molybdenum (Im-3m, no. 229), B-N interstitial pair, supercell of 108 sites, d(B–N) = 2.86 Å, 2 host neighbors in common, CN(B–Mo) = 6, CN(N–Mo) = 6
functional: r²SCAN
remark: not checked against measurements; the interaction reaches far, so further shells and periodic images may matter
binding energy of the complex (positive if association is favoured): 0.390 eV

copper (Fm-3m, no. 225), interstitial O paired with Ge substituting for Cu, supercell, N_sites = 108
functional: r²SCAN
remark: not checked against measurements
binding energy E_b in the most energetically favorable arrangement identified (positive values indicate attraction): -0.002 eV

ruthenium metal (P6_3/mmc, no. 194), interstitial N paired with Si substituting for Ru, 96-site cell, d_pair = 3.39 Å, 3 host neighbors in common, CN(N–Ru) = 6
functional: RPBE on rescaled r²SCAN geometries
remark: not checked against measurements; the interaction reaches far, so further shells and periodic images may matter
binding energy of the complex (positive if association is favoured): 0.126 eV